At the transition-state theory on optB88-vdW//r²SCAN+rVV10 (no better than guessing on published processes) level, the initial uptake of (cyclopentadienyl)tris(dimethylamido)hafnium after the inhibitor acetic acid (100 Pa; a full layer wherever it stays) on bare Cu(111) versus amorphous SiO2 with 4.1 OH per nm² (precursor at 10 Pa) (remark: r2SCAN+rVV10 missed its lab check on sticking probabilities; first steps on ideal surfaces, not a film's selectivity; one patch of a glass that a learned potential made; the slab has a lower form; this approach missed its lab check on selectivity; uptake on Cu(111) is rough; uptake on SiO2 may be too low) shows a log10 of the uptake selectivity for Cu(111) over SiO2 (ratio of rates) at 150 °C of -18.5.